First-principles data

Compound  Symmetry  Functional  Result
CH8CuN2O5P2  C2/c  r²SCAN+rVV10  bandgap pressure coefficient αP -61.0 meV/GPa; calculated dE_g/d ln V 1.17 eV; calculated dE_g^dir/d ln V 1.20 eV; logarithmic derivative of the magnetic moment with respect to volume 0.04; bulk modulus of elasticity 19.2 GPa
TlCdFe2Cl8  P1  r²SCAN+U+rVV10  normalized first moment of the occupied Fe 3d projected density of states about the VBM -5.05 eV; number of 3p electrons per chlorine atom in filled states 5.6; normalized first moment of the occupied Cl 3p projected density of states about the VBM -2.81 eV
Sc3Ni2PdSn3  P-62m  r²SCAN  volume 18.3 Å^3/atom
CoPt3  Imm2  r²SCAN  Co–Pt nearest-neighbor distance 2.68 angstrom
C15H11NO2S6  P-1  r²SCAN+rVV10  calculated electronic band gap 1.74 eV
MnInBr2F  P4/mmm  r²SCAN+U+rVV10  net spin moment 0.00 Bohr magnetons per atom
Ag(O2)F  C222_1  HSE06  calculated electronic band gap 2.32 eV
Sr6Au5Sb  Immm  r²SCAN  EFG tensor eigenvalue Vzz for Sb -2.43 ×10²¹ V/m²; Sb-site field-gradient asymmetry parameter 0.19; Sb quadrupolar coupling magnitude 31.9 MHz; highest nuclear quadrupole resonance frequency of antimony 9.51 MHz